Simulation summary

[PBEsol on HSE06 geometries] monoclinic hafnium(IV) oxide in P21/c, monoclinic, Cd on the Hf site (CdHf), charge -1, spin 1/2, about C1 symmetry, nucleus: Cd with 7 O at 2.15 to 2.46 Å, part of the defect, 2.46 Å from the atom with the most spin (remark: this charge is never the stable one): Voronoi atomic spin population ρ = 0.035 electrons
[PBEsol on HSE06 geometries] A-lanthanum sesquioxide, Ge on the La site (GeLa), charge 0, spin 1/2, about C3v symmetry, nucleus: La with 7 O at 2.34 to 2.78 Å, 6.65 Å from the atom with the most spin (remark: this charge is never the stable one): Voronoi atomic spin population ρ = 0.001 electrons
[HSE06] Si (elemental silicon), Cr at an interstitial site adjacent to a substitutional Ga atom (Cr_i–Ga_Si), charge 0, spin 5/2, about C3v symmetry, nucleus: Si with 4 Si at 2.32 to 2.35 Å, 4.82 Å from the atom with the most spin, mean of 3 alike: Voronoi atomic spin population ρ = 0.013 electrons, s-orbital spin population in the atom's PAW sphere = 0.003 electrons, spin-up minus spin-down p occupation in the atom's PAW sphere = 0.001 electrons, d contribution to the site's PAW-sphere spin magnetisation = 0.002 electrons
[HSE06] m-zirconium(IV) oxide, La on the Zr site adjacent to La on the Zr site (LaZr–LaZr), charge -1, spin 1/2, about C1 symmetry, nucleus: La with 7 O at 2.21 to 2.54 Å, part of the defect, 2.54 Å from the atom with the most spin (remark: this charge is never the stable one): Voronoi atomic spin population ρ = 0.004 electrons, s-orbital spin population in the atom's PAW sphere = 0.001 electrons, spin-up minus spin-down p occupation in the atom's PAW sphere = 0.005 electrons, d contribution to the site's PAW-sphere spin magnetisation = -0.003 electrons
[HSE06] θ-aluminum(III) oxide, Si on the Al site (SiAl), charge 0, spin 1/2, on the Al site with 4 O at a mean 1.77 Å, about C1 symmetry, nucleus: Si with 4 O at 1.69 to 1.75 Å, part of the defect and with the most spin (remark: this charge is never the stable one): Voronoi atomic spin population ρ = 0.370 electrons, s-orbital spin population in the atom's PAW sphere = 0.066 electrons, spin-up minus spin-down p occupation in the atom's PAW sphere = 0.088 electrons, d contribution to the site's PAW-sphere spin magnetisation = 0.035 electrons
[PBEsol on HSE06 geometries] GaP (gallium monophosphide), missing P atom adjacent to Mg on the Ga site (VP–MgGa), charge -3, spin 1/2, about Cs symmetry, nucleus: P with 3 Ga at 2.33 to 2.34 Å and 1 Mg at 2.59 Å, 4.28 Å from the atom with the most spin, mean of 2 alike: Voronoi atomic spin population ρ = 0.010 electrons
[r2SCAN on HSE06 geometries] antiferrodistortive strontium titanium trioxide, Tc on the Ti site (TcTi), charge 0, spin 3/2, about C1 symmetry, nucleus: Ti with 6 O at 1.88 to 2.05 Å, 3.9 Å from the atom with the most spin, mean of 3 alike (remark: some of the distortion may be the host's own): Voronoi atomic spin population ρ = 0.030 electrons
[HSE06] zircon-type hafnium(IV) silicate, missing Si atom (VSi), charge +2, spin 2, about Cs symmetry, nucleus: Si with 5 O at 1.65 to 1.86 Å, part of the defect, 3.28 Å from the atom with the most spin (remark: a lower, rearranged state exists; the state is in doubt): Voronoi atomic spin population ρ = -0.025 electrons, s-orbital spin population in the atom's PAW sphere = -0.005 electrons, spin-up minus spin-down p occupation in the atom's PAW sphere = -0.014 electrons, d contribution to the site's PAW-sphere spin magnetisation = -0.007 electrons
[r2SCAN on HSE06 geometries] 4H-carborundum, O on the C site adjacent to Ge on the Si site (OC–GeSi), 4H polytype, charge +1, spin 1/2, on the hexagonal site of C and the quasi-cubic site of Si, about Cs symmetry, nucleus: C with 3 Si at 1.87 to 1.88 Å and 1 Ge at 1.93 Å, 1.93 Å from the atom with the most spin, mean of 2 alike: Voronoi atomic spin population ρ = 0.040 electrons
[r2SCAN on HSE06 geometries] MgO (magnesium monoxide), N on the O site adjacent to Li on the Mg site (NO–LiMg), charge 0, spin 1, about C2v symmetry, nucleus: O with 6 Mg at 2.09 to 2.13 Å, 2.96 Å from the atom with the most spin, mean of 4 alike: Voronoi atomic spin population ρ = 0.033 electrons
[HSE06] tetragonal ZrSiO4 (zirconium(IV) silicate) in I41/amd, tetragonal, La on the Zr site adjacent to F on the O site (LaZr–FO), charge -1, spin 1/2, about Cs symmetry, nucleus: Zr with 7 O at 2.14 to 2.35 Å and 1 F at 2.38 Å, with the most spin (remark: this charge is never the stable one): Voronoi atomic spin population ρ = 0.729 electrons, s-orbital spin population in the atom's PAW sphere = 0.067 electrons, spin-up minus spin-down p occupation in the atom's PAW sphere = -0.004 electrons, d contribution to the site's PAW-sphere spin magnetisation = 0.579 electrons, atomic f spin population ρf (PAW sphere) = 0.001 electrons
[DD-PBE0 on HSE06 geometries] α-quartz silicon(IV) oxide, Cd on the Si site (CdSi), charge +1, spin 3/2, about C1 symmetry, nucleus: Si with 4 O at 1.59 to 1.67 Å, 4.01 Å from the atom with the most spin (remark: a lower, rearranged state exists): Voronoi atomic spin population ρ = -0.003 electrons
[PBEsol on HSE06 geometries] InP (indium monophosphide), H at an interstitial site (H_i), charge 0, spin 1/2, about C3v symmetry, nucleus: In with 4 P at 2.54 to 2.57 Å and 1 H at 2.77 Å, 4.22 Å from the atom with the most spin, mean of 3 alike (remark: this charge is never the stable one): Voronoi atomic spin population ρ = 0.015 electrons
[HSE06] beta-trisilicon tetranitride, Si-on-N antisite defect adjacent to Hf on the Si site (SiN–HfSi), charge -2, spin 1/2, on the N site with 3 Si at a mean 1.74 Å, about C1 symmetry, nucleus: Hf with 4 N at 2.07 to 2.93 Å, part of the defect, 2.78 Å from the atom with the most spin: Voronoi atomic spin population ρ = 0.168 electrons, s-orbital spin population in the atom's PAW sphere = 0.002 electrons, spin-up minus spin-down p occupation in the atom's PAW sphere = 0.005 electrons, d contribution to the site's PAW-sphere spin magnetisation = 0.107 electrons
[HSE06] zinc-blende GaAs in F-43m, Zr on Ga's site, charge 0, spin 1/2, about D2 symmetry, nucleus: Ga with 4 As at 2.44 to 2.45 Å, 8.04 Å from the atom with the most spin, mean of 4 alike: Voronoi atomic spin population ρ = 0.001 electrons
[r2SCAN on HSE06 geometries] zinc blende SiGe, O at an interstitial site adjacent to F at an interstitial site (O_i–F_i), an ordered alloy, charge 0, spin 1/2, about Cs symmetry, nucleus: Ge with 4 Si at 2.40 Å, 3.83 Å from the atom with the most spin (remark: this charge is never the stable one; sensitive to the k-mesh): Voronoi atomic spin population ρ = 0.044 electrons